DFT results

PBEsol on HSE06 geometries gives a N substitutional on O paired with a N substitutional on O (N<sub>O</sub>–N<sub>O</sub>) in rutile GeO<sub>2</sub> (charge -1, spin 1/2, about C1 symmetry, nucleus: Ge with 5 O at 1.89 to 1.90 Å and 1 N at 1.92 Å, 1.92 Å from the atom with the most spin) a C<sub>Q</sub>(⁷³Ge) of -16.9 MHz and a spin-up minus spin-down electron count in the atom's Voronoi cell of -0.003 electrons.